YSc4InN6 (Cm), +3.6% shear strain between [010] and [001] by PBEsol (remark: doubtful) → static dielectric constant ε0 58
NaCl-type barium sulphide by PBEsol → static dielectric constant ε0 14 [expt.: static permittivity 11.3]
cubic sodium tetraselenoantimonate by PBE (remark: doubtful) → static dielectric constant ε0 17
elpasolite Na2LiAlH6, -2% uniaxial strain along [110] by PBEsol → static dielectric constant ε0 12
HfZr3O8 (C222) by LDA → static dielectric constant ε0 14
wurtzite ZnSe (P63mc) by PBEsol (remark: doubtful) → static dielectric constant ε0 10 [expt.: ZnSe (F-43m): static permittivity 8.66]
wurtzite cadmium(II) sulfide, -2.4% uniaxial strain along [11-20] by PBEsol (remark: doubtful) → static dielectric constant ε0 10 [expt.: unstrained CdS (P63mc): static permittivity 9.5 (single crystal, surface-wave substrate)]
KYS2 (R-3m), +3% biaxial strain in the (0001) plane, other dimensions held by PBE → static dielectric constant ε0 14
BaAl2B2O7 (R32) by PBEsol → static dielectric constant ε0 6
ZrSSe (P3m1) by PBE+D3(BJ) (remark: doubtful) → static dielectric constant ε0 44
Sc2AlN3 (P-3m1) by PBEsol → static dielectric constant ε0 37
rhombohedral potassium hexafluoroarsenate(V) (R-3), -3% uniaxial strain along [11-20] by PBE → static dielectric constant ε0 7